When the reaction MoOCl4 → MoOCl3* + Cl* on bare TaN(100) (cubic, distorted) (1.54 nm² cell, gas at 10 Pa) is calculated with transition-state theory on r2SCAN+rVV10 (remark: this method missed its lab check on sticking probabilities; a bond of the adsorbed molecule is much longer than in the gas; a structure isn't fully relaxed; other bonds change too; the ideal slab's distortion is peculiar to this cell), the kB T² d ln k/dT for the reaction from the adsorbed state at 250 °C is 0.42 eV, the log10 of the forward prefactor in s⁻¹ at 250 °C, with the adsorbed state as the initial state is 12.7 and the log10 of the forward rate constant from the adsorbed state (s⁻¹) at 250 °C is 8.7.
We ran transition-state theory on rev-vdW-DF2//r2SCAN+rVV10 on the reaction O-H* + MoCl5 → O-MoCl4* + HCl at a full inhibitor layer of (dimethylamino)trimethylsilane (bound by SiMe3(NMe2) + H* → SiC3H9* + C2H7N; 3.1 per nm²), less one molecule per cell, on hydroxylated monoclinic HfO2(-111) surface with 2.3 terminal and 2.3 bridging OH groups per nm² (1.31 nm² cell, gas at 10 Pa) (remark: not checked against measurements; from a constrained structure, not a true saddle; the reference layer relaxed to a lower form; with estimated vibrations) and found that its kB T² d ln k/dT for the reaction from the adsorbed state at 400 °C is 0.49 eV, its log10 of the forward rate constant from the adsorbed state (s⁻¹) at 400 °C is 11.3 and its decadic logarithm of the reaction probability per incident molecule at 400 °C is -2.0.
We ran transition-state theory on r2SCAN+rVV10 on the reaction C5H4N* + H2O → pyridine + OH* at a full inhibitor layer of pyridine (bound by pyridine → C5H4N* + ½ H2; 4.2 per nm²) on bare Pt(111) (1.67 nm² cell, gas at 10 Pa) (remark: this method missed its lab check on layers' densities and losses) and found that its kB T² d ln k/dT for the reaction from the adsorbed state at 250 °C is 1.49 eV, its log10 of the forward prefactor in s⁻¹ at 250 °C, with the adsorbed state as the initial state is 10.9, its log10 of the forward rate constant from the adsorbed state (s⁻¹) at 250 °C is -3.4, its base-10 logarithm of the reverse rate coefficient in s⁻¹ at 250 °C is 9.3, its Ea,des of the gaseous product at 250 °C (Arrhenius) is 0.63 eV and its log10(A_des / s⁻¹) for the gaseous product at 250 °C is 17.6.
When the reaction Mo(CO)6 → Mo(CO)5* + CO* at a full inhibitor layer of pyridine (bound by pyridine → C5H4N* + ½ H2; 4.5 per nm²), less one molecule per cell, on clean TiN(100) (1.78 nm² cell, gas at 10 Pa) is calculated with transition-state theory on r2SCAN+rVV10 (remark: not checked against measurements; its electronic state is in doubt; with estimated vibrations), the kB T² d ln k/dT for the reaction from the adsorbed state at 250 °C is 1.01 eV, the log10 of the forward prefactor in s⁻¹ at 250 °C, with the adsorbed state as the initial state is 10.6, the log10 of the forward rate constant from the adsorbed state (s⁻¹) at 250 °C is 0.9 and the log10(forward TOF / s⁻¹) at 250 °C, without the back reaction is -7.5.
We ran transition-state theory on rev-vdW-DF2//r2SCAN+rVV10 on the reaction [C4H9S]* + Si2Cl6 → Cl* + [C4H9S]Si(SiCl3)Cl2 at a full inhibitor layer of butanethiol (bound by BuSH → C4H9S* + ½ H2; 6.1 per nm²), less one molecule per cell, on bare W(110) (1.48 nm² cell, gas at 10 Pa) (remark: not checked against measurements; from a constrained structure, not a true saddle; the reference layer relaxed to a lower form; the top may be a constrained point on the way into the layer; with estimated vibrations) and found that its kB T² d ln k/dT for the reaction from the adsorbed state at 400 °C is 1.95 eV, its log10 of the forward rate constant from the adsorbed state (s⁻¹) at 400 °C is -2.4 and its decadic logarithm of the reaction probability per incident molecule at 400 °C is -16.9.
When the reaction Hf(NMe2)4 → C8H23HfN4* + H* (by C-H scission; Hf(NMe2)4 = tetrakis(dimethylamido)hafnium) at a full inhibitor layer of 1-octanethiol (bound by OctSH → C8H17S* + ½ H2; 5.7 per nm²) on clean (0001) surface of ruthenium (1.57 nm² cell, gas at 10 Pa) is calculated with transition-state theory on r2SCAN+rVV10 (remark: not checked against measurements; a structure isn't fully relaxed; from a constrained structure, not a true saddle; the inhibitors move aside, over an unknown barrier; with estimated vibrations), the kB T² d ln k/dT for the reaction from the adsorbed state at 250 °C is 5.16 eV, the log10 of the forward prefactor in s⁻¹ at 250 °C, with the adsorbed state as the initial state is 8.6, the log10 of the forward rate constant from the adsorbed state (s⁻¹) at 250 °C is -41.1 and the decadic logarithm of the reaction probability per incident molecule at 250 °C is -56.5.
When the reaction C4H11O2Si* + H2 → C4H12O2Si + H* at a full inhibitor layer of butyltrihydroxysilane (bound by Si(nBu)(OH)3 + H* → SiC4H11O2* + H2O; 2.8 per nm²) on non-crystalline SiO2 with 4.1 surface OH groups per square nanometer (1.45 nm² cell, gas at 10 Pa) is calculated with transition-state theory on rev-vdW-DF2//r2SCAN+rVV10 (remark: r2SCAN+rVV10 missed its lab check on layers' densities and losses; one patch of a glass that a learned potential made; the slab has a lower form), the kB T² d ln k/dT for the reaction from the adsorbed state at 250 °C is 2.55 eV, the log10 of the forward rate constant from the adsorbed state (s⁻¹) at 250 °C is -14.3, the base-10 logarithm of the reverse rate coefficient in s⁻¹ at 250 °C is -3.5, the Ea,des of the gaseous product at 250 °C (Arrhenius) is 1.22 eV, the log10 of the desorption rate constant of the gaseous product in s⁻¹ at 250 °C is 7.7 and the decadic logarithm of the reaction probability per incident molecule at 250 °C is -26.9.
When the reaction Ir(MeCp)(chd) → C12H14Ir* + H* (by C-H scission; Ir(MeCp)(chd) = (1,3-cyclohexadiene)(methylcyclopentadienyl)iridium) on clean (111) surface of copper (0.88 nm² cell, gas at 10 Pa) is calculated with transition-state theory on r2SCAN+rVV10 (remark: this method missed its lab check on sticking probabilities; with estimated vibrations), the kB T² d ln k/dT for the reaction from the adsorbed state at 250 °C is 0.83 eV, the log10 of the forward prefactor in s⁻¹ at 250 °C, with the adsorbed state as the initial state is 12.5, the log10 of the forward rate constant from the adsorbed state (s⁻¹) at 250 °C is 4.4, the base-10 logarithm of the reverse rate coefficient in s⁻¹ at 250 °C is 4.3 and the decadic logarithm of the reaction probability per incident molecule at 250 °C is -4.8.
We ran transition-state theory on optB88-vdW//r2SCAN+rVV10 on the reaction Ru(C6H6)(chd) → C12H13Ru* + H* (by C-H scission; Ru(C6H6)(chd) = (benzene)(1,3-cyclohexadiene)ruthenium) on bare (001) face of TiSi2 in the C54 structure (Strukturbericht notation) (1.57 nm² cell, gas at 10 Pa) (remark: r2SCAN+rVV10 missed its lab check on sticking probabilities; a higher saddle may lie on the way; the adsorbed molecule has a nearly broken bond; the slab has a lower form) and found that its kB T² d ln k/dT for the reaction from the adsorbed state at 250 °C is 0.53 eV and its log10 of the forward rate constant from the adsorbed state (s⁻¹) at 250 °C is 9.0.
When the reaction Ru(PhEt)(Et-chd) → Ru(PhEt)* + Et-chd (Ru(PhEt)(Et-chd) = (1-ethyl-1,4-cyclohexadiene)(ethylbenzene)ruthenium) on clean, unfunctionalized surface of amorphous Al2O3 (1.11 nm² cell, gas at 10 Pa) is calculated with transition-state theory on HSE06-D3(BJ)//r2SCAN+rVV10 (remark: r2SCAN+rVV10 missed its lab check on sticking probabilities; a higher saddle may lie on the way; a lower path may exist; crowded by its periodic images; includes a rearrangement of the surface; one patch of a glass that a learned potential made; the saddle may be that of another motion), the kB T² d ln k/dT for the reaction from the adsorbed state at 250 °C is 1.77 eV and the log10 of the forward rate constant from the adsorbed state (s⁻¹) at 250 °C is -1.3.
We ran transition-state theory on r2SCAN+rVV10 on the reaction Ru(cymene)(chd·H)* + H2 → RuH(cymene)* + chd·H2 on amorphous Ta2O5 with 4.7 OH per nm², carrying the product of O-H* + Ru(cymene)(chd) → O-Ru(cymene)(chd·H)* (1.27 nm² cell, gas at 10 Pa) (remark: not checked against measurements; a higher saddle may lie on the way; a lower path may exist; one patch of a glass that a learned potential made; other bonds change too; the saddle may be that of another motion; the slab has a lower form) and found that its kB T² d ln k/dT for the reaction from the adsorbed state at 250 °C is 1.05 eV, its log10 of the forward prefactor in s⁻¹ at 250 °C, with the adsorbed state as the initial state is 11.8, its log10 of the forward rate constant from the adsorbed state (s⁻¹) at 250 °C is 1.7, its base-10 logarithm of the reverse rate coefficient in s⁻¹ at 250 °C is 8.6 and its decadic logarithm of the reaction probability per incident molecule at 250 °C is -11.3.
We ran transition-state theory on optB88-vdW//r2SCAN+rVV10 on the reaction Mo(CO)5* + H2 → Mo(CO)5(H2) (which leaves the surface) on wurtzite CoO(0001) with 5.7 bridging OH per nm² (a model of cobalt's native oxide), carrying the product of Mo(CO)6 → Mo(CO)5* + CO (1.40 nm² cell, gas at 10 Pa) (remark: not checked against measurements; this method nearly closes the oxide's gap) and found that its kB T² d ln k/dT for the reaction from the adsorbed state at 250 °C is 0.78 eV, its log10 of the forward rate constant from the adsorbed state (s⁻¹) at 250 °C is 4.1, its base-10 logarithm of the reverse rate coefficient in s⁻¹ at 250 °C is 10.0 and its decadic logarithm of the reaction probability per incident molecule at 250 °C is -8.8.
We ran transition-state theory on r2SCAN+rVV10 on the reaction [C6H5N]H* + AlCl3 → [C6H5N]AlCl2* + HCl at a full inhibitor layer of aniline (bound by aniline → C6H6N* + ½ H2; 2.6 per nm²) on clean (110) surface of molybdenum (1.54 nm² cell, gas at 10 Pa) (remark: not checked against measurements; from a constrained structure, not a true saddle; the products lie above the transition state; with estimated vibrations) and found that its kB T² d ln k/dT for the reaction from the adsorbed state at 250 °C is 2.08 eV, its log10 of the forward prefactor in s⁻¹ at 250 °C, with the adsorbed state as the initial state is 13.1, its log10 of the forward rate constant from the adsorbed state (s⁻¹) at 250 °C is -7.0 and its decadic logarithm of the reaction probability per incident molecule at 250 °C is -8.1.
We ran transition-state theory on r2SCAN+rVV10 on the reaction Ru(dmbd)(CO)3 → Ru(dmbd)(CO)2* + CO (Ru(dmbd)(CO)3 = tricarbonyl(2,3-dimethylbutadiene)ruthenium) on Si(100)-(2×1) surface with one NH2 and one H per dimer and all NH2 groups aligned on one side of the row (1.18 nm² cell, gas at 10 Pa) (remark: this method missed its lab check on sticking probabilities) and found that its kB T² d ln k/dT for the reaction from the adsorbed state at 250 °C is 1.63 eV, its log10 of the forward prefactor in s⁻¹ at 250 °C, with the adsorbed state as the initial state is 13.1, its log10 of the forward rate constant from the adsorbed state (s⁻¹) at 250 °C is -2.6, its base-10 logarithm of the reverse rate coefficient in s⁻¹ at 250 °C is 8.4 and its decadic logarithm of the reaction probability per incident molecule at 250 °C is -15.5.